{"compound": "pristine Ru(0001)", "system": "reaction Ru(tmm)(CO)3 → C7H5O3Ru* + H* (by C-H scission; Ru(tmm)(CO)3 = tricarbonyl(trimethylenemethane)ruthenium) at a full inhibitor layer of pivalic acid (bound by tBuCOOH → C5H9O2* + ½ H2; 3.8 per nm²), less one molecule per cell,, 1.57 nm² cell", "method": "r2SCAN+rVV10", "remark": "the inhibitors move aside, over an unknown barrier", "reacting C-H distance at the transition state [Å]": 1.55, "reacting H-Ru distance at the transition state [Å]": 1.66, "reacting C-Ru distance at the transition state [Å]": 2.06}